Computed values

| compound | symmetry | theory | result |
|---|---|---|---|
| ThCuAsO | P4/nmm | r2SCAN | reflectance (450 nm) 45 %; reflectance (550 nm) 44 %; reflectance (633 nm) 44 %; reflectance (650 nm) 44 % |
| Zr₂Ru₃Bi₂ | R3m, #160 | r2SCAN | nearest neighbours (Ru–Bi) 2.74 Å; nearest neighbours (Zr–Ru) 2.76 Å |
| C₈H₁₄O₁₀S₂ | P2₁, #4 | r2SCAN+rVV10 shifted to the HSE06 gap | refractive index at long wavelengths 1.58; electronic permittivity 2.51; refractive index at 589 nm 1.60; birefringence at long wavelengths 0.039; birefringence at 589 nm 0.041; Abbe number 73 |
| PtV2Se7 | C2/m | HSE06 | calculated band gap 0.0 eV |
| KNOF₂ | Pnma, #62 | r2SCAN | elastic constant (C11) 23.9 GPa; elastic constant (C12) 17.8 GPa; elastic constant (C13) 12.3 GPa; elastic constant (C22) 48.8 GPa; elastic constant (C23) 13.7 GPa; elastic constant (C33) 23.0 GPa |
| NbVTe₄ | P2/m, #10 | r2SCAN+rVV10 | shear modulus 19.0 GPa; Young's modulus 47.4 GPa; Poisson ratio 0.25; density 6.62 g/cm³; hydrostatic bulk modulus 29.0 GPa; universal anisotropy index 1.9 |
| Lu₁₅YO₂₄ | C2, #5 | r2SCAN | mean Bader basin volume (Lu) 12.3 Å³; mean Bader basin volume (Y) 12.7 Å³; mean Bader basin volume (O) 15.1 Å³ |
| YTiTaO₆ | P2₁/c, #14 | r2SCAN shifted to the HSE06 gap | refractive index at long wavelengths 2.11; electronic permittivity 4.46; refractive index at 589 nm 2.16; birefringence at long wavelengths 0.094; birefringence at 589 nm 0.105; Abbe number 33 |